Relaxed structures from a DFT study of Cd on Zn's site at the perfect screw dislocation in ZnTe (F-43m)

They can include metastable forms and reference structures, such as a clean host or a free molecule. Learned potentials proposed many of the starting structures, and made any amorphous part.

The defect in the dipole's cell (CdTe288Zn287), relaxed in r2SCAN:
576
Lattice="22.9788 -21.1906 2.1604 22.2197 21.1906 -2.162 0 0 17.2967" pbc="T T T"
Zn 32.459 11.049 -1.065
Te 29.944 10.206 -0.861
Te 14.909 10.068 -0.801
Te 27.444 6.691 -0.682
Zn 14.918 7.421 -0.733
Zn 24.908 11.058 -0.656
Zn 27.397 14.598 -0.677
Te 19.935 6.584 -0.573
Zn 22.421 7.5 -0.57
Te 22.419 10.148 -0.597
Zn 17.403 10.967 -0.644
Te 17.397 13.613 -0.58
Te 24.901 13.705 -0.565
Zn 19.881 14.525 -0.504
Te 19.853 17.171 -0.314
Zn 22.327 18.092 -0.324
Te 41.474 -0.5 0.048
Zn 17.641 0.377 0.015
Zn 43.934 0.43 0.01
Te 22.217 20.733 -0.025
Te 15.199 -0.554 0.117
Zn 36.431 0.303 0.134
Te 6.106 3.162 0.343
Te 34.062 -0.751 0.383
Zn 15.224 -3.168 0.532
Zn 38.799 3.897 0.476
Cd 30.287 -3.036 0.594
Te 36.312 2.966 0.641
Zn 8.557 4.107 0.641
Te 8.601 6.729 0.764
Te 32.845 -7.482 0.892
Zn 12.747 -6.665 0.943
Te 12.736 -4.036 0.949
Zn 33.751 7.494 0.925
Te 11.128 10.143 1.047
Zn 11.136 7.495 1.134
Te 33.725 10.143 1.054
Te 10.227 -7.492 1.23
Zn 31.174 4.07 1.18
Te 31.218 6.697 1.206
Zn 35.371 -6.706 1.344
Zn 13.649 10.954 1.335
Zn 28.677 11.086 1.333
Te 35.379 -4.084 1.426
Te 13.686 2.946 1.4
Zn 7.656 -3.082 1.548
Te 16.172 6.526 1.462
Zn 26.175 7.554 1.493
Te 18.662 10.093 1.527
Te 26.178 10.198 1.49
Te 28.674 13.734 1.45
Te 28.706 3.195 1.602
Zn 16.174 3.866 1.622
Te 23.69 6.64 1.596
Zn 18.662 7.442 1.571
Zn 21.151 11.007 1.569
Te 21.144 13.656 1.646
Zn 16.139 14.493 1.58
Zn 23.63 14.567 1.62
Te 5.146 -3.94 1.678
Zn 23.705 3.995 1.735
Zn 37.831 -3.173 1.794
Te 21.232 3.067 1.773
Te 23.597 17.215 1.806
Zn 28.713 0.571 1.937
Te 7.403 -0.413 1.986
Te 26.29 -0.416 2.084
Zn 21.345 0.431 2.113
Zn 2.456 0.476 2.108
Te 18.895 -0.508 2.199
Zn 13.81 0.315 2.178
Te 37.751 -0.54 2.253
Zn 40.205 0.384 2.25
Zn 9.666 0.698 2.448
Te 21.62 -18.12 2.468
Zn 24.093 -17.195 2.453
Te 23.945 -3.974 2.493
Zn 18.958 -3.147 2.503
Zn 26.419 -3.055 2.518
Zn 4.842 4.048 2.519
Te 24.073 -14.551 2.627
Te 40.088 3.028 2.591
Zn 19.05 -13.735 2.697
Zn 26.557 -13.634 2.691
Te 26.558 -10.989 2.744
Zn 21.53 -10.18 2.709
Te 21.519 -7.533 2.674
Zn 24.007 -6.622 2.661
Te 16.485 -4.061 2.685
Te 16.556 -14.638 2.817
Te 19.039 -11.087 2.782
Te 29.062 -7.437 2.802
Zn 16.506 -6.697 2.803
Te 9.864 3.257 2.833
Zn 29.054 -10.084 2.883
Te 31.674 -3.974 2.921
Zn 35.079 3.918 2.882
Zn 14.019 -10.202 3.001
Zn 31.597 -6.621 3.03
Te 35.01 6.573 3.036
Te 14.007 -7.562 3.07
Zn 11.495 -3.089 3.144
Te 32.499 3.196 3.283
Zn 32.459 11.049 3.26
Zn 8.965 -6.578 3.442
Te 11.638 -0.499 3.407
Te 12.4 6.577 3.353
Zn 29.939 7.566 3.405
Te 36.63 -7.599 3.523
Zn 12.44 3.925 3.454
Te 14.909 10.068 3.522
Te 29.943 10.206 3.464
Te 8.967 -3.92 3.632
Zn 34.157 -3.115 3.56
Te 27.442 6.694 3.647
Zn 14.917 7.421 3.591
Zn 27.397 14.598 3.647
Zn 32.289 0.674 3.732
Te 22.418 10.148 3.727
Zn 17.403 10.967 3.679
Zn 24.908 11.058 3.669
Te 17.397 13.613 3.743
Te 17.478 3.003 3.841
Zn 27.433 4.059 3.769
Te 19.935 6.584 3.75
Zn 22.421 7.5 3.754
Te 24.901 13.705 3.759
Zn 19.881 14.526 3.82
Te 39.098 -4.057 3.942
Zn 3.861 -3.069 3.888
Te 24.97 3.121 3.912
Zn 19.952 3.936 3.905
Zn 41.568 -3.137 4.03
Te 19.851 17.171 4.009
Zn 22.325 18.092 4
Te 29.967 -0.42 4.117
Te 3.713 -0.424 4.229
Zn 6.149 0.544 4.207
Zn 25.045 0.483 4.219
Te 22.593 -0.457 4.3
Zn 17.641 0.377 4.339
Zn 43.934 0.43 4.334
Te 22.216 20.734 4.299
Te 15.199 -0.555 4.441
Te 41.473 -0.499 4.372
Zn 36.445 0.313 4.457
Te 25.356 -18.077 4.592
Zn 22.685 -3.097 4.628
Zn 20.347 -17.244 4.662
Te 20.215 -4.022 4.681
Te 27.736 -3.924 4.72
Te 34.09 -0.753 4.716
Te 6.106 3.16 4.668
Te 20.321 -14.598 4.836
Zn 22.808 -13.684 4.8
Te 25.285 -7.478 4.838
Zn 20.255 -6.667 4.833
Zn 38.801 3.9 4.801
Te 27.82 -14.504 4.856
Te 22.8 -11.037 4.867
Zn 25.291 -10.126 4.895
Zn 27.783 -6.578 4.93
Zn 15.224 -3.169 4.856
Zn 30.238 -3.06 4.864
Zn 15.299 -13.742 5.014
Zn 17.778 -10.215 4.96
Te 17.767 -7.572 4.954
Te 36.316 2.971 4.968
Zn 8.557 4.105 4.966
Zn 30.306 -13.601 5.062
Te 15.278 -11.096 5.131
Te 30.318 -10.964 5.073
Te 8.601 6.726 5.089
Te 32.857 -7.519 5.248
Zn 33.747 7.488 5.248
Zn 32.845 -10.161 5.336
Zn 12.747 -6.666 5.267
Te 12.736 -4.036 5.273
Te 11.134 10.13 5.382
Te 33.724 10.138 5.377
Zn 31.174 4.055 5.496
Te 31.217 6.684 5.526
Zn 11.137 7.485 5.464
Te 10.227 -7.493 5.555
Zn 35.38 -6.731 5.675
Te 13.685 2.945 5.724
Zn 13.654 10.946 5.663
Zn 28.676 11.086 5.658
Te 35.394 -4.108 5.786
Te 16.171 6.526 5.786
Zn 26.172 7.556 5.82
Te 18.662 10.093 5.85
Te 26.177 10.199 5.815
Te 28.674 13.734 5.774
Zn 7.656 -3.082 5.871
Te 28.713 3.16 5.912
Zn 16.173 3.866 5.945
Te 23.689 6.64 5.92
Zn 18.662 7.442 5.895
Zn 21.151 11.007 5.893
Zn 16.142 14.489 5.907
Zn 23.63 14.568 5.943
Te 5.146 -3.94 6.002
Te 21.144 13.656 5.97
Zn 37.842 -3.174 6.129
Te 21.23 3.068 6.097
Zn 23.703 3.995 6.06
Te 23.598 17.216 6.128
Zn 28.726 0.531 6.248
Te 7.402 -0.414 6.311
Te 26.289 -0.419 6.408
Zn 21.343 0.432 6.436
Zn 2.456 0.477 6.433
Te 18.894 -0.507 6.523
Zn 13.809 0.314 6.502
Te 37.755 -0.541 6.579
Zn 40.208 0.383 6.577
Te 21.62 -18.119 6.792
Zn 24.093 -17.194 6.777
Te 23.969 -3.972 6.808
Zn 18.955 -3.147 6.83
Zn 26.449 -3.055 6.833
Zn 9.665 0.697 6.773
Zn 4.842 4.05 6.843
Te 40.088 3.028 6.915
Te 24.073 -14.549 6.951
Zn 19.051 -13.733 7.021
Zn 26.557 -13.631 7.015
Zn 21.533 -10.177 7.033
Te 21.523 -7.53 6.997
Zn 24.012 -6.62 6.983
Te 16.483 -4.062 7.011
Te 16.557 -14.635 7.141
Te 19.041 -11.085 7.106
Te 26.56 -10.985 7.067
Te 29.062 -7.435 7.128
Zn 16.505 -6.698 7.127
Te 31.588 -3.907 7.114
Zn 29.056 -10.082 7.207
Te 9.864 3.256 7.158
Zn 35.081 3.921 7.209
Zn 14.017 -10.205 7.325
Zn 31.579 -6.563 7.328
Te 14.006 -7.564 7.394
Te 35.011 6.575 7.361
Zn 11.493 -3.09 7.468
Te 32.498 3.207 7.609
Zn 32.458 11.046 7.583
Te 11.637 -0.499 7.731
Te 12.402 6.57 7.68
Zn 29.939 7.56 7.724
Zn 8.964 -6.578 7.766
Zn 34.089 -3.093 7.848
Zn 12.442 3.92 7.78
Te 14.912 10.063 7.85
Te 29.943 10.201 7.786
Te 36.636 -7.609 7.856
Zn 14.919 7.417 7.917
Te 8.967 -3.921 7.956
Te 27.445 6.681 7.964
Zn 17.405 10.965 8.005
Zn 24.906 11.06 7.993
Zn 27.397 14.599 7.971
Zn 32.279 0.691 8.071
Zn 27.441 4.042 8.079
Te 19.933 6.584 8.075
Zn 22.419 7.501 8.078
Te 22.417 10.148 8.051
Te 17.401 13.611 8.069
Te 24.9 13.707 8.083
Zn 19.884 14.525 8.144
Zn 3.862 -3.068 8.211
Te 17.476 3.004 8.165
Te 24.971 3.119 8.233
Zn 19.95 3.937 8.23
Te 39.104 -4.061 8.273
Te 19.857 17.171 8.332
Zn 22.33 18.093 8.324
Zn 41.571 -3.138 8.356
Te 29.961 -0.408 8.453
Zn 6.149 0.545 8.531
Zn 25.044 0.481 8.542
Te 22.593 -0.458 8.622
Te 3.713 -0.423 8.553
Te 22.217 20.734 8.624
Te 41.474 -0.5 8.698
Zn 17.639 0.378 8.662
Zn 43.934 0.431 8.66
Te 15.197 -0.555 8.764
Zn 36.441 0.307 8.779
Te 25.356 -18.075 8.916
Zn 22.698 -3.098 8.942
Zn 20.348 -17.244 8.987
Te 20.224 -4.021 9.001
Te 27.736 -3.923 9.046
Te 34.077 -0.751 9.038
Te 6.106 3.162 8.991
Zn 22.808 -13.683 9.124
Zn 30.238 -3.053 9.148
Zn 38.801 3.898 9.124
Te 20.321 -14.597 9.16
Te 27.821 -14.502 9.179
Te 22.801 -11.036 9.191
Zn 25.292 -10.125 9.22
Te 25.286 -7.477 9.163
Zn 20.257 -6.665 9.156
Zn 15.22 -3.169 9.18
Zn 15.3 -13.741 9.338
Zn 17.779 -10.214 9.284
Te 17.769 -7.571 9.278
Zn 27.782 -6.575 9.255
Te 36.314 2.967 9.292
Zn 8.557 4.107 9.29
Zn 30.308 -13.598 9.385
Te 30.319 -10.96 9.397
Te 8.601 6.728 9.413
Te 15.278 -11.095 9.455
Te 32.848 -7.491 9.548
Zn 12.745 -6.667 9.591
Te 12.734 -4.037 9.597
Zn 33.748 7.49 9.572
Zn 32.84 -10.138 9.65
Te 11.133 10.137 9.694
Te 33.724 10.139 9.701
Zn 31.171 4.062 9.821
Zn 11.137 7.49 9.784
Te 10.226 -7.495 9.878
Te 31.217 6.69 9.851
Zn 35.373 -6.719 9.996
Zn 13.652 10.951 9.985
Zn 28.676 11.086 9.979
Te 35.376 -4.097 10.085
Te 13.686 2.945 10.051
Te 16.172 6.525 10.113
Zn 26.174 7.553 10.135
Te 26.177 10.198 10.135
Te 28.674 13.734 10.097
Zn 7.656 -3.081 10.196
Te 28.71 3.168 10.236
Te 23.689 6.639 10.242
Zn 18.663 7.441 10.221
Te 18.663 10.093 10.176
Zn 21.151 11.007 10.218
Zn 16.142 14.491 10.229
Te 5.146 -3.939 10.326
Zn 16.174 3.865 10.272
Te 21.145 13.656 10.295
Zn 23.631 14.568 10.269
Zn 37.828 -3.175 10.449
Te 21.23 3.068 10.419
Zn 23.703 3.994 10.381
Te 23.598 17.216 10.454
Te 7.403 -0.412 10.634
Zn 28.716 0.541 10.577
Te 26.284 -0.417 10.732
Te 18.892 -0.507 10.845
Zn 13.81 0.314 10.828
Zn 21.342 0.432 10.757
Zn 2.456 0.478 10.757
Te 37.749 -0.542 10.904
Zn 40.203 0.382 10.901
Te 21.621 -18.119 11.116
Zn 24.094 -17.193 11.101
Te 23.967 -3.972 11.131
Zn 18.955 -3.147 11.147
Zn 9.666 0.699 11.096
Zn 26.446 -3.053 11.157
Te 40.088 3.027 11.239
Zn 4.842 4.05 11.167
Te 24.074 -14.549 11.275
Zn 19.051 -13.733 11.345
Zn 26.558 -13.63 11.339
Te 21.523 -7.53 11.321
Zn 24.012 -6.619 11.307
Te 16.483 -4.061 11.332
Te 19.041 -11.085 11.43
Te 26.561 -10.984 11.392
Zn 21.533 -10.177 11.357
Te 31.584 -3.898 11.399
Te 16.557 -14.637 11.465
Zn 29.057 -10.08 11.532
Te 29.063 -7.432 11.452
Zn 16.504 -6.698 11.45
Te 9.865 3.258 11.481
Zn 35.081 3.921 11.532
Zn 14.017 -10.204 11.648
Zn 31.579 -6.554 11.642
Te 14.006 -7.564 11.718
Te 35.011 6.576 11.685
Zn 11.494 -3.09 11.792
Te 32.498 3.209 11.932
Zn 32.459 11.049 11.906
Te 12.4 6.577 12.003
Zn 29.939 7.568 12.048
Zn 8.964 -6.578 12.09
Te 11.637 -0.499 12.056
Zn 12.441 3.925 12.104
Te 29.943 10.207 12.109
Te 36.635 -7.604 12.174
Zn 34.089 -3.092 12.161
Zn 14.918 7.421 12.241
Te 14.91 10.067 12.173
Te 8.967 -3.92 12.28
Te 27.443 6.693 12.285
Zn 17.403 10.966 12.329
Zn 24.909 11.057 12.316
Zn 27.397 14.598 12.295
Zn 32.279 0.692 12.393
Zn 27.434 4.058 12.397
Te 19.936 6.583 12.4
Zn 22.422 7.5 12.402
Te 22.419 10.147 12.376
Te 17.398 13.612 12.393
Te 24.902 13.705 12.408
Zn 3.863 -3.068 12.536
Te 17.479 3.003 12.49
Zn 19.882 14.525 12.469
Te 39.109 -4.059 12.587
Te 24.97 3.122 12.556
Zn 19.953 3.935 12.555
Zn 22.328 18.092 12.649
Zn 41.575 -3.137 12.676
Te 19.854 17.171 12.657
Te 29.956 -0.396 12.773
Te 22.588 -0.458 12.944
Te 3.714 -0.423 12.877
Zn 6.151 0.545 12.855
Zn 25.037 0.484 12.865
Te 22.217 20.734 12.948
Te 41.473 -0.5 13.022
Zn 17.641 0.377 12.988
Zn 43.933 0.431 12.984
Te 15.199 -0.554 13.089
Zn 36.436 0.306 13.106
Te 25.356 -18.076 13.24
Zn 20.347 -17.244 13.311
Te 20.215 -4.023 13.322
Zn 22.685 -3.098 13.258
Te 6.106 3.162 13.315
Zn 22.808 -13.684 13.448
Te 27.732 -3.921 13.367
Zn 30.231 -3.043 13.435
Te 34.072 -0.754 13.363
Zn 38.8 3.897 13.448
Te 20.321 -14.598 13.484
Te 27.821 -14.502 13.503
Te 22.801 -11.037 13.516
Zn 25.292 -10.125 13.544
Te 25.285 -7.477 13.487
Zn 20.255 -6.667 13.479
Zn 15.224 -3.168 13.504
Zn 17.778 -10.214 13.607
Te 17.767 -7.571 13.601
Zn 27.782 -6.574 13.579
Te 36.314 2.968 13.616
Zn 8.557 4.108 13.614
Zn 15.3 -13.741 13.662
Zn 30.307 -13.597 13.709
Te 30.32 -10.96 13.721
Te 8.601 6.729 13.736
Te 15.278 -11.095 13.779
Te 32.853 -7.499 13.859
Zn 12.747 -6.665 13.915
Te 12.736 -4.036 13.921
Zn 33.75 7.495 13.896
Zn 32.843 -10.143 13.967
Te 11.13 10.142 14.02
Te 33.725 10.143 14.025
Zn 31.174 4.073 14.14
Zn 11.136 7.495 14.109
Te 10.227 -7.492 14.202
Te 31.217 6.7 14.173
Zn 35.373 -6.717 14.316
Zn 13.65 10.954 14.309
Zn 28.677 11.086 14.305
Te 35.4 -4.095 14.395
Te 13.686 2.946 14.374
Te 16.172 6.526 14.436
Te 28.674 13.734 14.422
Zn 7.656 -3.081 14.52
Zn 18.663 7.442 14.544
Zn 26.175 7.554 14.464
Te 18.662 10.093 14.5
Te 26.178 10.198 14.461
Zn 21.151 11.007 14.542
Te 28.706 3.196 14.553
Zn 16.174 3.866 14.595
Te 23.691 6.639 14.568
Te 21.144 13.655 14.619
Zn 16.139 14.491 14.553
Zn 23.631 14.567 14.592
Te 5.146 -3.94 14.651
Te 21.233 3.067 14.745
Zn 23.705 3.995 14.707
Zn 37.846 -3.175 14.767
Te 23.597 17.216 14.778
Zn 28.699 0.578 14.877
Te 7.403 -0.413 14.959
Te 26.28 -0.413 15.052
Zn 21.344 0.431 15.084
Zn 2.457 0.477 15.081
Te 18.895 -0.508 15.171
Te 37.748 -0.543 15.228
Zn 13.811 0.315 15.151
Zn 40.202 0.382 15.225
Te 21.62 -18.119 15.44
Zn 24.094 -17.194 15.425
Te 23.946 -3.975 15.446
Zn 9.666 0.699 15.42
Zn 18.958 -3.147 15.474
Zn 26.419 -3.051 15.463
Zn 4.842 4.051 15.491
Te 24.074 -14.55 15.599
Te 21.518 -7.533 15.644
Zn 24.007 -6.623 15.63
Te 31.634 -3.919 15.637
Te 40.086 3.026 15.563
Zn 19.05 -13.734 15.668
Zn 26.558 -13.631 15.663
Te 26.56 -10.986 15.716
Zn 21.531 -10.18 15.68
Te 16.485 -4.061 15.657
Te 16.557 -14.637 15.789
Te 19.04 -11.087 15.753
Te 29.063 -7.431 15.776
Zn 16.505 -6.697 15.775
Te 9.865 3.257 15.805
Zn 29.057 -10.079 15.855
Zn 31.583 -6.557 15.949
Zn 35.091 3.936 15.854
Zn 14.019 -10.201 15.972
Te 14.007 -7.562 16.042
Te 35.017 6.588 16.009
Zn 11.495 -3.089 16.116
Te 32.509 3.247 16.254
Te 12.4 6.577 16.326
Zn 8.965 -6.577 16.414
Te 11.638 -0.498 16.38
Zn 12.441 3.925 16.427
Zn 29.94 7.566 16.375
Te 36.63 -7.6 16.499
Zn 34.1 -3.082 16.456
Te 8.968 -3.92 16.604
Zn 32.305 0.735 16.704
Zn 27.438 4.054 16.733
Te 17.479 3.003 16.814
Te 39.106 -4.059 16.915
Zn 3.862 -3.069 16.86
Te 24.973 3.121 16.883
Zn 19.953 3.936 16.879
Zn 41.573 -3.138 17.002
Te 29.956 -0.281 17.068
Te 3.714 -0.423 17.201
Zn 6.15 0.545 17.179
Zn 25.043 0.483 17.192
Te 22.593 -0.458 17.272
Te 25.357 -18.075 17.564
Zn 20.346 -17.246 17.635
Te 20.22 -4.022 17.65
Zn 22.693 -3.098 17.591
Te 27.631 -3.958 17.686
Te 20.318 -14.601 17.808
Te 27.821 -14.502 17.828
Zn 22.804 -13.69 17.772
Te 22.793 -11.045 17.84
Te 25.267 -7.495 17.812
Zn 20.257 -6.665 17.804
Zn 17.78 -10.212 17.932
Zn 25.283 -10.139 17.868
Te 17.769 -7.569 17.926
Zn 27.76 -6.598 17.9
Zn 15.306 -13.735 17.986
Zn 30.308 -13.596 18.033
Te 30.32 -10.958 18.044
Te 15.281 -11.09 18.103
Zn 32.841 -10.131 18.292
